{"formula": "AlN in the NaCl (B1) structure containing 16.7% chromium on the metal sites", "case": "relaxed lattice parameters and positions (zero stress), one Al40Cr8N48 SQS, no configurational averaging", "xc": "r²SCAN", "remark": "not checked against measurements; an electronic state is unsure", "cell parameter a [Å]": 4.064}
{"formula": "a-Al2O3 (7.2 OH/nm²)", "case": "reaction C6H4N3* + H2 → benzotriazole + H* at a full inhibitor layer of benzotriazole (bound by benzotriazole + OH* → C6H4N3* + H2O; 3.6 per nm²), 1.11 nm² periodic slab model", "xc": "ωB97M-V//r2SCAN+rVV10", "remark": "r2SCAN+rVV10 missed its lab check on layers' densities and losses; includes a surface proton's move; one patch of a glass that a learned potential made; other bonds change too; the slab has a lower form", "Ea from the adsorbed state [eV]": 1.66}